First-principles data

Within LAK on r2SCAN geometries, an O atom (of a hydroxyl; neighbours In at 2.14 Å (which has 6 O), Zn at 2.21 Å (6 O); H at 0.981 Å; 0.98 Å from the defect) at interstitial H (charge +1; as a hydroxyl; nearest metals Zn at 2.5 Å, Zn at 2.5 Å, In at 2.6 Å, In at 2.8 Å and In at 3.1 Å) in am-InGaZnO4 (remark: such values missed their lab check; a learned potential made the glass; includes a lasting rearrangement of the glass) is found to have an oxygen-17 quadrupolar coupling C_Q of 6.04 MHz and an asymmetry parameter η of the electric field gradient tensor of 0.86. 2H-MoSe2 (P63/mmc) containing 2.0×10²¹ cm⁻³ substitutional N_Se defects (6.25% of Se sites) (bulk layered compound, periodic impurities in the neutral charge state, lattice vectors from r2SCAN+rVV10 before doping, SOC off) was studied in HSE06 on r2SCAN+rVV10 geometries (remark: not checked against measurements; its carriers are neither clearly free nor bound; the valence band edge is ill-defined), where its theoretical mean energy of the in-gap impurity band above the valence band maximum equals 0.26 eV, its theoretical E_bottom(in-gap impurity band) − EV equals -0.26 eV, its theoretical E_top − E_VBM for the impurity band in the gap equals 1.40 eV, its fractional occupation of the impurity band in the band gap equals 50 %, its projection of the in-gap impurity band onto the N atom equals 10 % and its combined contribution of the sites adjacent to the N dopant to the in-gap defect band equals 60 %. the hcp Ru(0001) / 14.3 O atoms per nm² / CsCl-type RuAl(110) junction (stacking listed from the bottom, 15:8 coincidence supercell, up to 2% strain, close-packed rows aligned) was studied in r2SCAN (remark: this method missed its lab check; an idealized interface; it has moments that may be an artifact; a lower structure may exist), where its work of separation W_sep at the weakest plane equals 2.99 J m-2. Within scalar-relativistic r2SCAN, an isolated pair of neutral P and Cr atoms (lowest electronic state found, the interaction energy over the bare nuclei's repulsion) (remark: not checked against measurements) is found to have a screening function at r = 0.5 Å of 0.0735, a screening function at r = 0.6 Å of 0.0521, a screening function at r = 0.7 Å of 0.0381, a screening function at r = 0.8 Å of 0.0267, a screening function at r = 0.9 Å of 0.0180 and a screening function at r = 1 Å of 0.0123. A surface O atom (bonded to H, and to Sn of the adsorbate; 3.2 Å above the adsorbate-free surface's top heavy atom) beside reacted SnF4 (split into F3HOSn (with OH from the slab, on O) and F (on Al)) on (0001)-oriented α-Al2O3 with its surface hydroxylated to 15.3 bridging OH per nm² (coverage = 0.73/nm2) was studied in HSE06 ΔSCF on r2SCAN+rVV10 geometries (remark: its lab check passed, but had no case like this; other products may be lower; less sure, as electrons probably drifted into a level that the hole pulls down), where its O 1s core-electron binding energy (CEBE) from the adsorbate-free substrate's vacuum level on a scale anchored to one measured line equals 536.42 eV and its O 1s BE shift from the substrate signal equals 2.26 eV. the Σ5 (110)/(7-10)[001] asymmetric tilt grain boundary in fcc Cu was studied in r2SCAN + Landauer transport (remark: this method missed its lab check), where its areal resistance equals 0.210 fΩ m², its mean electron reflectivity seen from the (110) grain equals 21.2 %, its mean electron reflectivity seen from the (7-10) grain equals 17.6 % and its specific Landauer conductance (per unit area) equals 0.9241 ×10¹⁵ S/m². A freestanding [111]-oriented nanowire, 0.44 nm in diameter, of cubic ZrN (zirconium nitride) (Fm-3m) (10-atom Zr5N5 repeat unit) was studied in r2SCAN, where its proportion of bulk bonds up to 2.75 Å long missing from the unrelaxed as-cut structure equals 53 % and its proportion of under-coordinated atoms in the unrelaxed, as-cut geometry equals 100 %. the gas-phase dissociative ionization e⁻ + Hthd → (CH3)3CCCHC(O)C(CH3)3⁺ + OH + 2 e⁻ (parent molecule: 2,2,6,6-tetramethyl-3,5-heptanedione (enol)) was studied in PBE0-D3(BJ)//ωB97X-D3(BJ), where its thermodynamic threshold (T = 0 K) equals 12.01 eV.